DFT (PBEsol) run on LaBa2As2Cl (P-3m1) finished: volume per atom = 33 A^3/atom